First-principles data

We ran optB86b-vdW on the CaFeC (1 0 1) surface (space group P4/nmm) (12.6 Å film) (remark: doubtful: it includes the strain energy of another functional's geometry) and found that its surface energy per unit area is 1.5 J m-2.
We ran MACE-MPA-0 (machine-learned potential) on the V3W3Mo (1 0 0) surface (space group P-1) (9.2 Å film) and found that its surface energy per unit area is 3.8 J m-2.
When the BaCu2Te2 (0 1 0) surface (space group Pnma) (8.8 Å film) is calculated with HSE06, the surface energy per unit area is 0.4 J m-2.
We ran PET-OMat-S (machine-learned potential) on the (11-20) surface of ScInS2 (space group P63/mmc) (9.2 Å film) and found that its surface energy per unit area is 0.5 J m-2.
We ran rMS-RPBEl on the (11-20) surface of CdZn3Se2Te2 (space group P3m1) (8.4 Å film) (remark: doubtful: it includes the strain energy of another functional's geometry) and found that its surface energy per unit area is 0.1 J m-2.
When the (10-10) surface of SrSn2Se3 (space group P-3m1) (11.1 Å film) is calculated with PBEsol, the surface energy per unit area is 0.5 J m-2.
We ran r2SCAN on the UPS (1 0 0) surface (space group P4/nmm) (11.1 Å film) (remark: doubtful: it includes the strain energy of another functional's geometry) and found that its surface energy per unit area is 1.1 J m-2.
We ran HSE06 on the Hf3ZrCo2 (1 1 0) surface (space group Pmc2_1) (3.8 Å film) (remark: doubtful: it includes the strain energy of another functional's geometry) and found that its surface energy per unit area is 2.2 J m-2.